Calculated properties

With LAK ΔSCF on r²SCAN geometries, we obtain for an O atom (neighbours In at 2.08 Å (which has 5 O), In at 2.09 Å (5 O), In at 2.11 Å (4 O); 2.45 Å from the defect) at interstitial H (charge -1; as H on metal; nearest metals In at 1.8 Å, In at 2.2 Å, Zn at 2.4 Å, In at 2.5 Å and In at 3.1 Å) in a-In–Ga–Zn–O with cation ratio In:Ga:Zn = 4:2:3 (remark: not checked against measurements; a learned potential made the glass; usually not the lowest form at this charge; without the cell's charged background, about 0.2 eV higher per unit of positive charge) a core-level O 1s binding-energy shift (relative to its element's mean in the defect-free film) of -0.59 eV.
With r²SCAN ΔSCF on r²SCAN+rVV10 geometries, we obtain for an O atom (in C5H9O2; bonded to C, and to Hf of the surface; one of 2 alike) of reacted tBuCOOH (split into C5H9O2 (on Hf) and H (on O)) on OH-terminated amorphous HfO₂ (6.7 OH nm⁻²) (adsorbed at an areal density of 0.84/nm²) (remark: not checked against measurements; one small patch, and a learned potential made the glass; other products may be lower) a core-level O 1s binding-energy shift (relative to O bonded to C in gaseous tBuCOOH) of -1.61 eV, an initial-state part of the O 1s shift (relative to O bonded to C in gaseous tBuCOOH) of 0.03 eV and a final-state (screening) part of the O 1s shift (relative to O bonded to C in gaseous tBuCOOH) of -1.64 eV.
Calculations on an Al_Zn-v_Zn pair in IGZO (#10) (Ga and Zn ordered in rows, charge -1, atom: O with 3 In at 2.09 to 2.10 Å, 2.0 Å from the defect) with HSE06 ΔSCF on r²SCAN geometries (remark: such values missed their lab check) yield a core-level O 1s binding-energy shift (relative to the same site in the perfect crystal) of -1.17 eV and a core-level O 1s binding-energy shift (relative to the mean over O's sites in the perfect crystal) of -1.41 eV.
Calculations on an O atom (in a molecule with no bond to the surface; bonded to C and Si; accepting an H bond from O; one of 2 alike) of intact adsorbed Si(nPr)(OMe)3 on OH-terminated amorphous SiO₂ (4.1 OH nm⁻²) (adsorbed at an areal density of 0.69/nm²) with r²SCAN ΔSCF on r²SCAN+rVV10 geometries (remark: not checked against measurements; one small patch, and a learned potential made the glass; the surface is metastable, as it has a lower form) yield a core-level O 1s binding-energy shift (relative to O bonded to C and Si in gaseous Si(nPr)(OMe)3) of 0.36 eV, an initial-state part of the O 1s shift (relative to O bonded to C and Si in gaseous Si(nPr)(OMe)3) of 1.17 eV and a final-state (screening) part of the O 1s shift (relative to O bonded to C and Si in gaseous Si(nPr)(OMe)3) of -0.81 eV.
With HSE06 ΔSCF on r²SCAN+rVV10 geometries, we obtain for an O atom (in HO2; bonded to O, and to Si of the surface; accepting an H bond from O) of reacted O3 (split into OH (with H from the slab, on Si) and HO2 (with H from the slab, on Si)) on hydrogen-terminated 4H-SiC(0001) with a single Si–H bond on every outermost Si atom (adsorbed at an areal density of 1.02/nm²) (remark: not checked against measurements; other products may be lower; less sure, as electrons probably drifted into a level that the hole pulls down) a core-level O 1s binding-energy shift (relative to O bonded to 2 O in gaseous O3) of -9.27 eV.
Calculations on an O atom (bonded to 3 Al at 1.77 to 2.08 Å; 3.0 Å from the defect's centre; 3.4 Å into the amorphous Al2O3 from the interface at the Ga face (0001) of GaN) at an O vacancy (charge +2; 0.8 Å into the amorphous Al2O3 from the interface at the Ga face (0001) of GaN) in a stack of Al2O3 on GaN(0001) with r²SCAN ΔSCF on HSE06 geometries (remark: atoms' shifts narrowly missed their lab check; one small model of the interface; the glass has partly ordered; includes a wider rearrangement of the stack) yield a core-level O 1s binding-energy shift (relative to the same atom without the defect) of 0.95 eV.
With r²SCAN ΔSCF, we obtain for a F_O-Mg_Zn pair in zinc oxide (charge +1, atom: O with 1 Mg at 1.94 Å and 3 Zn at 1.97 to 1.98 Å, 1.9 Å from the defect) (remark: such values missed their lab check) a core-level O 1s binding-energy shift (relative to the perfect crystal) of 0.37 eV, an initial-state part of the O 1s shift (relative to the perfect crystal) of 0.17 eV and a final-state (screening) part of the O 1s shift (relative to the perfect crystal) of 0.20 eV.
Calculations on an O atom (bonded to 3 Al at 1.84 to 1.90 Å; 3.0 Å from the defect's centre; 5.3 Å into the amorphous Al2O3 from the interface at the Ga face (0001) of Al0.25Ga0.75N) at an O vacancy (charge 0; 4.8 Å into the amorphous Al2O3 from the interface at the Ga face (0001) of Al0.25Ga0.75N) in a stack of Al2O3 on Al0.25Ga0.75N(0001) with PBEsol ΔSCF on HSE06 geometries (remark: atoms' shifts narrowly missed their lab check; one small model of the interface; the glass has partly ordered; atoms move off their sites) yield a core-level O 1s binding-energy shift (relative to the same atom without the defect) of -0.33 eV, an initial-state part of the O 1s shift (relative to the same atom without the defect) of -0.17 eV and a final-state (screening) part of the O 1s shift (relative to the same atom without the defect) of -0.16 eV.
Calculations on an O atom (bonded to 2 Si at 1.65 Å with an angle of 129°; 2.7 Å from the defect's centre; 1.0 Å into the Si from the interface) at a Si dangling bond (backed by three Si, a centre of the Pb family) with added OH (charge 0; 0.3 Å into the Si from the interface) in a stack of SiO₂-covered Si(001) (model #3) with r²SCAN ΔSCF on HSE06 geometries (remark: atoms' shifts narrowly missed their lab check; one small model of the interface; includes a wider rearrangement of the stack; atoms move off their sites) yield a core-level O 1s binding-energy shift (relative to the same atom without the defect) of 0.45 eV.
With HSE06 ΔSCF, we obtain for an O atom (bonded to 1 H at 0.97 Å and 2 Hf at 2.18 to 2.25 Å; bonded to the added H; 1.2 Å into the amorphous HfO2 from the interface) at an O vacancy with added H (charge +3; 0.3 Å into the amorphous HfO2 from the interface) in a stack of amorphous HfO2 on amorphous In3GaZn2O8 (remark: atoms' shifts narrowly missed their lab check; one small model of the interface; includes a wider rearrangement of the stack; atoms move off their sites; the passivant doesn't stay bonded at the defect; includes this model's interface dipole) a core-level O 1s binding-energy shift (relative to the mean line inside the amorphous In3GaZn2O8 without the defect) of 1.68 eV.
With RPBE ΔSCF on r²SCAN+rVV10 geometries, we obtain for an O atom (bonded to H and C; donating an H bond to O) of intact adsorbed hexafluoroacetylacetone (enol) on Ru(0001), with a quarter layer of O in hcp hollows (2×2) (coverage 0.99 per nm²) (remark: not checked against measurements) a core-level O 1s binding-energy shift (relative to O bonded to H and C in gaseous Hhfac, after adding the adsorbate-free surface's work function) of -2.26 eV.
With HSE06 ΔSCF on r²SCAN geometries, we obtain for an O atom (neighbours Ga at 1.85 Å (which has 3 O), Zn at 2.03 Å (5 O), In at 2.26 Å (6 O), In at 2.33 Å (5 O); 2.81 Å from the defect) at an O vacancy holding one H (charge +1; as H on metal; the missing O was bonded to 2 In, 1 Ga and 1 Zn; nearest metals Ga at 1.9 Å, In at 2.4 Å, In at 2.5 Å, Zn at 2.6 Å and In at 3.4 Å) in a-In–Ga–Zn–O with cation ratio In:Ga:Zn = 3:1:1 (remark: not checked against measurements; a learned potential made the glass; without the cell's charged background, about 0.2 eV higher per unit of positive charge) a core-level O 1s binding-energy shift (relative to its element's mean in the defect-free film) of 0.08 eV.
With PBEsol ΔSCF on HSE06 geometries, we obtain for an O atom (bonded to 1 H at 0.97 Å, 1 Zr at 2.13 Å and 1 Hf at 2.18 Å; bonded to the added H; 1.1 Å into the orthorhombic Hf0.5Zr0.5O2 from the interface) at interstitial H (charge +1; 0.4 Å into the orthorhombic Hf0.5Zr0.5O2 from the interface) in a stack of interface model of orthorhombic Hf₀.₅Zr₀.₅O₂(100) on a-SiO₂ (remark: atoms' shifts narrowly missed their lab check; one small model of the interface; the alloy is an ordered stand-in) a core-level O 1s binding-energy shift (relative to the mean line inside the orthorhombic Hf0.5Zr0.5O2 without the defect) of 2.08 eV, an initial-state part of the O 1s shift (relative to the mean line inside the orthorhombic Hf0.5Zr0.5O2 without the defect) of 1.20 eV and a final-state (screening) part of the O 1s shift (relative to the mean line inside the orthorhombic Hf0.5Zr0.5O2 without the defect) of 0.88 eV.
With r²SCAN ΔSCF, we obtain for the O atom (of those within 4 Å) whose 1s level changes most at interstitial H (charge -1) in a-In–Ga–Zn–O with cation ratio In:Ga:Zn = 1:3:6 (remark: not checked against measurements; a learned potential made the glass; without the cell's charged background, about 0.2 eV higher per unit of positive charge; some sites include a lasting rearrangement of the glass; most sites probably have a lower form) a core-level O 1s binding-energy shift (relative to its element's mean in the defect-free film, mean over 16 sites) of -0.19 eV, a core-level O 1s binding-energy shift (relative to its element's mean in the defect-free film, lowest of 16 sites) of -0.89 eV, a core-level O 1s binding-energy shift (relative to its element's mean in the defect-free film, highest of 16 sites) of 0.77 eV, a core-level O 1s binding-energy shift (relative to its element's mean in the defect-free film, mean over the 3 sites where it's bonded to 2 Ga and 1 Zn) of 0.06 eV, a core-level O 1s binding-energy shift (relative to its element's mean in the defect-free film, mean over the 5 sites where it's bonded to 1 Ga and 2 Zn) of -0.45 eV and a core-level O 1s binding-energy shift (relative to its element's mean in the defect-free film, mean over the 3 sites where it's bonded to 1 Ga and 3 Zn) of 0.15 eV.
With LAK ΔSCF on r²SCAN geometries, we obtain for an O atom (neighbours Ga at 1.84 Å (which has 4 O), Ga at 2.10 Å (5 O), In at 2.26 Å (5 O), In at 2.43 Å (6 O); 3.83 Å from the defect) at an O vacancy holding one H (charge +1; as H on metal; the missing O was bonded to 2 In and 1 Zn; nearest metals In at 1.9 Å, Zn at 2.3 Å, In at 2.6 Å, Ga at 2.9 Å and Ga at 3.3 Å) in a-In–Ga–Zn–O with cation ratio In:Ga:Zn = 3:2:1 (remark: not checked against measurements; a learned potential made the glass; includes a lasting rearrangement of the glass; without the cell's charged background, about 0.2 eV higher per unit of positive charge) a core-level O 1s binding-energy shift (relative to its element's mean in the defect-free film) of 0.31 eV.
Calculations on an O atom (of a hydroxyl; neighbours In at 2.20 Å (which has 5 O), In at 2.22 Å (6 O), In at 2.25 Å (5 O); H at 0.971 Å; 0.97 Å from the defect) at interstitial H (charge -1; as a hydroxyl; nearest metals In at 2.4 Å, In at 2.5 Å, In at 2.5 Å, In at 2.6 Å and In at 3.1 Å) in a-In–Ga–Zn–O with cation ratio In:Ga:Zn = 10:1:1 with r²SCAN ΔSCF (remark: a learned potential made the glass; it may ionize in a larger cell; metals trap two of the electrons, and in HSE06 such forms are almost never as stable as charge +1; includes a lasting rearrangement of the glass; without the cell's charged background, about 0.2 eV higher per unit of positive charge) yield a core-level O 1s binding-energy shift (relative to its element's mean in the defect-free film) of 2.20 eV.